Simulation summary

Crystal, Symmetry, Theory, Lowest optical phonon frequency at Γ (imaginary shown as negative) [cm-1]
FeAu3, I4/mmm, HISS, 69.55